Simulation summary

Within r2SCAN+D3(BJ), a neutral Hf vacancy (next to 5 S and 1 Se) in a sheet of Hf2S3Se (36-atom cell, from the pure elements) (remark: doubtful: it includes the strain energy of another functional's geometry) is found to have an E_form of 7.47 eV. Within PBE+D3(BJ), a neutral vacancy on the Cl sublattice in ZrPCl (P3m1) (in-plane strain: +0.8% biaxial, plane: (0001), cell size: 27 atoms, μi = μi(pure element)) is found to have an E_form of 3.98 eV. Within SevenNet-0 (machine-learned potential), a neutral vacancy on the Pt sublattice (site 2 of 4) in Pt4S3Se5 (P3m1) (36-atom host supercell, chemical potentials taken from the elemental phases) (remark: doubtful: it includes the strain energy of another functional's geometry) is found to have an E_form of 1.96 eV. A neutral vacancy on the O sublattice (site 5 of 5) in YLa5O9 (R3) (30-atom host supercell, chemical potentials taken from the elemental phases) was studied in PBE (remark: doubtful: it includes the strain energy of another functional's geometry), where its E_form equals 6.62 eV. Within MACE-MPA-0 (machine-learned potential), a neutral Sc-on-In antisite in YSc2InN4 (I-4m2) (32-atom cell, from the pure elements) is found to have an E_form of -4.41 eV. Within vdW-DF-cx, a neutral vacancy on the Te sublattice (site 3 of 4) in MoWTe4 (P-3m1) (36-atom host supercell, chemical potentials taken from the elemental phases) (remark: doubtful: it includes the strain energy of another functional's geometry) is found to have an E_form of 2.91 eV. Within MACE-MPA-0 (machine-learned potential), a neutral Al-on-Y antisite defect (site 2 of 2) in AlScY2N4 (P2/m) (32-atom host supercell, chemical potentials taken from the elemental phases) is found to have an E_form of 1.39 eV. Neutral interstitial N in Pd (Fm-3m) (27-atom host supercell, chemical potentials taken from the elemental phases) was studied in MACE-MPA-0 (machine-learned potential), where its E_form equals 1.40 eV. Neutral interstitial B in fcc Rh (27-atom host supercell, chemical potentials taken from the elemental phases) was studied in MACE-MPA-0 (machine-learned potential), where its E_form equals -0.21 eV. Within MACE-MPA-0 (machine-learned potential), a neutral N vacancy (site 4 of 4) in HfZr4CN4 (Cm) (30-atom cell, from the pure elements) is found to have an E_form of 3.39 eV. Within PBEsol, a neutral vacancy on the Al sublattice in AlGaNP (Pmm2) (32-atom host supercell, chemical potentials taken from the elemental phases) is found to have an E_form of 3.63 eV. A neutral vacancy on the Pd sublattice in PdPtTe4 (P21/c) (24-atom host supercell, chemical potentials taken from the elemental phases) was studied in optB88-vdW (remark: doubtful: it includes the strain energy of another functional's geometry), where its E_form equals 0.38 eV. A neutral Ga-on-Al antisite defect in AlGaAsSb (P3m1) (36-atom host supercell, chemical potentials taken from the elemental phases) was studied in PBE+D3(BJ) (remark: doubtful: it includes the strain energy of another functional's geometry), where its E_form equals 0.17 eV. Within PBE, the neutral O self-interstitial in orthorhombic SnCd2O4 (28-atom host supercell, chemical potentials taken from the elemental phases) (remark: doubtful: it includes the strain energy of another functional's geometry) is found to have an E_form of 2.12 eV. Within r2SCAN, a neutral vacancy on the O sublattice (next to 4 Mg and 2 Zn) in ZnMg5O6 (C2/m) (24-atom host supercell, chemical potentials taken from the elemental phases) is found to have an E_form of 6.18 eV. Within PBE, a neutral vacancy on the Ni sublattice in Al2NiLi (Fm-3m) (32-atom host supercell, chemical potentials taken from the elemental phases) is found to have an E_form of 2.55 eV. Within PET-MAD-S 1.6 (machine-learned potential), a neutral Mo vacancy (site 1 of 5) in WMo7N8 (Pmm2) (32-atom cell, from the pure elements) is found to have an E_form of 0.27 eV. A neutral Nb vacancy in NbWC2 (P-6m2) (32-atom cell, from the pure elements) was studied in SevenNet-0 (machine-learned potential), where its E_form equals 3.11 eV. A neutral Nb-on-Ge antisite defect in A15 Nb3Ge (supercell size: 32 atoms, chemical potential limit: Nb-rich) was studied in PET-OMAD-S (machine-learned potential), where its E_form equals 0.16 eV. Within MACE-MPA-0 (machine-learned potential), a neutral B vacancy in AlB2-type TaB2 (P6/mmm) (under +0.75% of biaxial strain in the (0001) plane, 24-atom cell, B-rich) is found to have an E_form of 0.35 eV. A neutral Ge-on-Si antisite (site 1 of 2) in GeSi5N8 (I-4) (56-atom cell, from the pure elements) was studied in r2SCAN+D3(BJ)-ATM (remark: doubtful: the cell isn't fully relaxed), where its E_form equals 2.60 eV. Within MS2, a neutral vacancy on the Ti sublattice (site 1 of 2) in Ti3WO8 (Cmmm) (24-atom host supercell, chemical potentials taken from the elemental phases) (remark: doubtful: it includes the strain energy of another functional's geometry) is found to have an E_form of 4.18 eV. Within PBE+D4, a neutral N vacancy in GaAlNAs (P3m1) (36-atom cell, from the pure elements) (remark: doubtful: it includes the strain energy of another functional's geometry) is found to have an E_form of 1.58 eV. Within PBEsol, a neutral Br interstitial in CsCl-type CsBr (Pm-3m) (32-atom cell, Br-rich) is found to have an E_form of 1.04 eV. Within PBE, a neutral vacancy on the Hf sublattice in ZrHfO4 (P-4m2) (24-atom host supercell, chemical potentials taken from the elemental phases) is found to have an E_form of 16.16 eV. A neutral vacancy on the In sublattice in AlInN2 (P3m1) (36-atom host supercell, chemical potentials taken from the elemental phases) was studied in MACE-MPA-0 (machine-learned potential), where its E_form equals 4.93 eV. Within LDA, a neutral vacancy on the Te sublattice in Mg2TeS (P-4m2) (32-atom host supercell, chemical potentials taken from the elemental phases) (remark: doubtful: it includes the strain energy of another functional's geometry) is found to have an E_form of 3.30 eV. A neutral S-on-Se antisite defect in HfSSe (P3m1) (in-plane strain: +1% biaxial, plane: (0001), cell size: 27 atoms, μi = μi(pure element)) was studied in r2SCAN (remark: doubtful: it includes the strain energy of another functional's geometry), where its E_form equals -0.46 eV. Within r2SCAN+D3(BJ), a neutral vacancy on the Ag sublattice in proustite (Ag3AsS3) (28-atom host supercell, chemical potentials taken from the elemental phases) (remark: doubtful: it includes the strain energy of another functional's geometry) is found to have an E_form of 0.46 eV. Within rSCAN, neutral interstitial O in TaC (I4/mmm) (C-rich chemical potentials, 32 atoms per supercell, biaxial ε∥ = -1.6% in (001)) (remark: doubtful: it includes the strain energy of another functional's geometry) is found to have an E_form of 2.48 eV. A neutral N vacancy in TiHfCN (P4/mmm) (32-atom cell, from the pure elements) was studied in SCAN (remark: doubtful: it includes the strain energy of another functional's geometry), where its E_form equals 3.16 eV. Within PBEsol, a neutral vacancy on the Ge sublattice in GeSi2C2Sn (P3m1) (24-atom host supercell, chemical potentials taken from the elemental phases) is found to have an E_form of 0.22 eV.